First-principles data

formula; symmetry; case; method; remark; result
4H-SiC; P6_3mc; substitutional S on the C site, 4H, C(h) site, neutral defect, directionally averaged; PBEsol (partly with r²SCAN force constants) + T-matrix and Boltzmann transport; "the same calculation in r2SCAN missed its lab check; from a small supercell, whose images affect the defect strongly"; "n_defect for a 10% reduction in κL at 300 K 6.1e+18 per cm³; n_defect for a 50% reduction in κL at 300 K 1.1e+20 per cm³"
zinc-blende BP; F-43m; Ti on B's site, charge +1, Ti relaxed off the site, no free-carrier scattering; r²SCAN + T-matrix and Boltzmann transport; this method missed its lab check on dopants that give free carriers; "n_defect for a 10% reduction in κL at 300 K 1.4e+18 per cm³; n_defect for a 50% reduction in κL at 300 K 2.9e+19 per cm³"
ZnInGaO4; R3m; substitutional Sb on the Zn site, ordered approximant, +3 charged defect, excl. free-carrier scattering, directional avg.; HSE06 (partly with r²SCAN force constants) + T-matrix and Boltzmann transport; "the same calculation in r2SCAN missed its lab check on dopants that give free carriers; the defect's scattering is probably a little low; the real, disordered material conducts heat much less well"; "n_defect for a 10% reduction in κL at 300 K 2.1e+19 per cm³; n_defect for a 50% reduction in κL at 300 K 4.3e+20 per cm³"
zinc-blende GaAs; F-43m; substitutional C on the Ga site, q = +1, no scattering by free electrons or holes; PBEsol (partly with r²SCAN force constants) + T-matrix and Boltzmann transport; "the same calculation in r2SCAN missed its lab check on dopants that give free carriers; the defect's scattering is probably a little low"; "n_defect for a 10% reduction in κL at 300 K 2.3e+19 per cm³; n_defect for a 50% reduction in κL at 300 K 4.1e+20 per cm³"
diamond cubic Si; -; substitutional B dopant, q = -1, no scattering by free electrons or holes; PBEsol (partly with r²SCAN force constants) + T-matrix and Boltzmann transport; the same calculation in r2SCAN missed its lab check on dopants that give free carriers; "n_defect for a 10% reduction in κL at 300 K 4.1e+19 per cm³; n_defect for a 50% reduction in κL at 300 K 8.9e+20 per cm³"
wurtzite ZnO; -; substitutional Mg on the Zn site, direction-averaged value for charge-neutral defects; r²SCAN + T-matrix and Boltzmann transport; this method missed its lab check; n_defect for a 10% reduction in κL at 300 K 9.9e+19 per cm³
zinc-blende AlP; -; substitutional O on the P site, q = +1, O relaxed off-site, no electron–phonon scattering; HSE06 (partly with r²SCAN force constants) + T-matrix and Boltzmann transport; "the same calculation in r2SCAN missed its lab check on dopants that give free carriers; the defect's scattering is probably a little low"; "n_defect for a 10% reduction in κL at 300 K 6.8e+18 per cm³; n_defect for a 50% reduction in κL at 300 K 8.8e+19 per cm³"
alpha-Al2O3; R-3c; substitutional P on the Al site, q = +2, without phonon-carrier scattering, orientational average; HSE06 (partly with r²SCAN force constants) + T-matrix and Boltzmann transport; "the same calculation in r2SCAN missed its lab check on dopants that give free carriers; the defect's scattering is probably a little low"; n_defect for a 10% reduction in κL at 300 K 9e+19 per cm³